DFT results

DFT (PBEsol) predicts that ZnSiN2 (P3m1) (-1% biaxial strain in the (0001) plane) has an a-axis length of 3.010 angstrom, a c of 5.230 angstrom, a calculated density of 4.915 g/cm^3, a mean nearest-neighbour distance of 1.773 angstrom, a min. Zn–1NN distance of 1.931 angstrom and a distance from Zn to its farthest first-shell neighbor of 2.075 angstrom. In the lab, Na2O (Fm-3m) shows a = 5.56 Å (cF12) and a density of 2.39 g/cm³ (298 K). DFT (PBEsol) gives antifluorite disodium oxide an a-axis length of 5.540 angstrom, a calculated density of 2.421 g/cm^3, a mean nearest-neighbour distance of 2.399 angstrom and an average distance from Na to its 4 nearest neighbors of 2.399 angstrom. In the lab, NaReO4 (I41/a) shows a = 5.362, c = 11.718 Å (scheelite) and a density of 5.39 g/cm³ (298 K). DFT (r2SCAN) predicts that scheelite-type sodium perrhenate has an a-axis length of 5.335 angstrom, a c of 11.58 angstrom, a calculated density of 5.506 g/cm^3 and a mean nearest-neighbour distance of 1.870 angstrom. In the lab, PbS (Fm-3m) shows a = 5.936 Å (cubic, 299 K) and a density of 7.597 g/cm³ (galena, at STP). DFT (r2SCAN) predicts that galena (PbS) (Fm-3m) has an a-axis length of 5.974 angstrom, a calculated density of 7.455 g/cm^3 and a mean nearest-neighbour distance of 2.987 angstrom. DFT (PBEsol) predicts that Hf2TaC2N (#164) has an a-axis length of 3.196 angstrom, a c of 7.791 angstrom, a calculated density of 13.87 g/cm^3 and a mean nearest-neighbour distance of 2.249 angstrom.